At the rev-vdW-DF2 level, the band of the Si-O stretch of O bonded to Mo and Si (mixed with the bend of OH bonded to Si; one mode per cell) at the reacting site after the step O-H* + Mo(NMe2)4 → O-Mo(NMe2)3* + HNMe2 on SiO₂(101) (α-cristobalite, 4.9 single silanols/nm²) (slab model with a cell area of 1.6 nm²) (remark: the product may have lower forms) shows a mean length of the stretching bonds of 1.610 Å.